First-principles data

## a Si dangling bond (backed by one Ge, one O and one Si) near the interface of SiO2 on Si0.5Ge0.5(001) strained to Si, 0.7 Å into the Si0.5Ge0.5 from interface 2, total charge -1, reaction: Si-H → H in one of that atom's back bonds
r2SCAN results
remark: one path at one site in one model; a carrier stays in the bands, so the reacting atoms have another charge; only H's modes are counted, with one too many at the saddle; the same calculation in HSE06 missed its lab check
zero-point correction to the forward barrier (with hydrogen): -0.053 eV
zero-point correction to the forward barrier (with deuterium): -0.037 eV
zero-point correction to the reverse barrier (with hydrogen): -0.013 eV
zero-point correction to the reverse barrier (with deuterium): -0.009 eV
zero-point correction to the reaction energy (with hydrogen): -0.040 eV
zero-point correction to the reaction energy (with deuterium): -0.029 eV

## alpha-quartz silicon(IV) oxide, aluminum–carbon defect pair (Al_Si–C_Si), total magnetic moment 1 μB for q = 0 and 0 μB for q = -1
r2SCAN results
remark: one vibration describes it poorly; from an extrapolated curve; such values missed their lab check
Huang Rhys factor (charge 0, from the geometry of charge -1): 27